DFT results

Calculations on the (010) surface of K5AuCl4 (space group C2/m) (8.9 Å film) with DFT-HSE06 yield a calculated bandgap of 3.8 eV.

Calculations on the (110) surface of Nb2VAu (space group P4/mmm) (9.1 Å film) with DFT-HSE06 yield a calculated bandgap of 0.0 eV.

With r2SCAN+SOC, we obtain for the (11-20) surface of TiNbMo2N4 (space group P-6m2) (5.7 Å film) a calculated bandgap of 0.0 eV.

Calculations on the (110) surface of KO (space group Cmce) (9.6 Å film) with HISS yield a calculated bandgap of 3.1 eV.

With DFT-PBEsol, we obtain for a (010)-oriented Sn$_{2}$Ge$_{3}$Se$_{4}$Te surface (space group Cm, No. 8) (thickness t = 4.1 Å) a calculated bandgap of 0.9 eV.

Calculations on the (11-20) surface of Pd2TeSe6 (space group P-31m) (6.7 Å film) with DFT-PBEsol yield a calculated bandgap of 0.4 eV.

Calculations on Ti$_{4}$Ru (space group P-1, No. 2) with DFT-HSE06 yield a calculated bandgap of 0.0 eV.

Calculations on a 2D sheet of Sb$_{2}$SSeI$_{2}$ (space group Pm, No. 6) (3L) with HISS+SOC yield a calculated bandgap of 1.3 eV.

With HSE06+D3, we obtain for LaFAt$_{2}$ (space group R3m, No. 160) a calculated bandgap of 3.1 eV.

When bulk Pb5S2I6 (C2/m) is measured, the optical gap is 2.0 eV (single crystal, 298 K, approximate value, reflectance). With HSE12s, we obtain for a sheet of Pb5S2I6 (space group C2/m) (3 layers) a calculated bandgap of 2.5 eV.

Calculations on Ba$_{2}$VO$_{4}$ (space group Fmmm, No. 69) with DFT-HSE06 yield a calculated bandgap of 2.1 eV.

With DFT-PBEsol, we obtain for a (101)-oriented Y$_{4}$AgZn surface (space group P4/mmm, No. 123) (thickness t = 10.2 Å) a calculated bandgap of 0.0 eV.

With DFT-HSE06, we obtain for a (001)-oriented Ag$_{4}$Al$_{3}$ surface (space group C2/m, No. 12) (thickness t = 13.0 Å) a calculated bandgap of 0.0 eV.

As measured, bulk Gd2CuO4 (I4/mmm) has an optical gap of 1.36 eV. With HSEsol, we obtain for a (100)-oriented surface of gadolinium copper oxide (Gd$_{2}$CuO$_{4}$) (space group I4/mmm, No. 139) (thickness t = 7.7 Å) a calculated bandgap of 0.0 eV.

Calculations on CaPdSnGe (space group Cmc2$_{1}$, No. 36) with DFT-PBEsol yield a calculated bandgap of 0.0 eV.

Calculations on the (10-11) surface of In2Se (space group P-3m1) (8.9 Å film) with DFT-HSE06 yield a calculated bandgap of 0.0 eV.